Simulation summary

Ca2FeN2(001) (C2/m) (d_slab = 11.2 Å) was studied in DFT-PBEsol (remark: not the ground state), where its net spin moment equals 0.39 μB per atom.
Within HISS, Fe4Ni5(100) (I4/mmm) (d_slab = 15.0 Å) is found to have a net spin moment of 1.86 μB per atom.
Mn2Pd3 (I4/mmm) was studied in r2SCAN+rVV10 (remark: not the ground state), where its net spin moment equals 1.86 μB per atom.
Mn6Co5Pt(001) (Immm) (d_slab = 6.1 Å) was studied in hybrid DFT (HSE06), where its net spin moment equals 2.81 μB per atom.
A (110)-oriented film of Zr2TaFe (ca. 9 Å thick) was studied in hybrid DFT (HSE06) (remark: doubtful), where its net spin moment equals 0.19 μB per atom.
Within r2SCAN+SOC, the (100) surface of VGa3 (I4/mmm) (3.7 Å film) is found to have a net spin moment of 0.66 μB per atom.
Within DFT (r2SCAN), a (110) film of NbMnCoGa (about 10 Å thick, with Fe for the outermost Co) is found to have a net spin moment of 0.94 μB per atom.
Within DFT-PBEsol, MnCo3Ga2 (P4/mmm) is found to have a net spin moment of 0.72 μB per atom.